Calculated properties

Formula & Symmetry & Theory & Result & observed \\
\hline
RbLuMgF6 & F-43m & r2SCAN+rVV10 & density 4.72 g/cm³; energy above competing phases 83 meV/atom; cohesive energy 5.30 eV/atom & - \\
lithium cobalt oxide LiCo6O7 & P1, triclinic & r2SCAN+U & density 4.87 g/cm³; energy above competing phases 64 meV/atom & - \\
NiCo(TeO3)2 & P21 & r2SCAN+U & density 5.34 g/cm³ & - \\
La4Te3I2 & P-3m1, trigonal & vdW-DF3-opt2 & density 6.13 g/cm³; states at Fermi level 0.548 per eV per atom & - \\
H-LaBO3 & P2_1/m, monoclinic & r²SCAN & density 5.11 g/cm³; energy above competing phases 16 meV/atom; cohesive energy 7.06 eV/atom & density 5.12 g/cm³ (high-temperature monoclinic, X-ray density) \\
CsBS2 & Immm, orthorhombic & r2SCAN+rVV10 & density 2.91 g/cm³; energy above competing phases 48 meV/atom; cohesive energy 4.30 eV/atom & - \\
cesium lead manganese fluoride Cs2PbMnF6 & Fm-3m, cubic & r2SCAN+U & density 5.60 g/cm³; energy above competing phases -5 meV/atom & - \\
potassium yttrium silver oxide KY5Ag4O10 & P-3m1, trigonal & r²SCAN & density 5.45 g/cm³; energy above competing phases 2 meV/atom; cohesive energy 5.65 eV/atom & - \\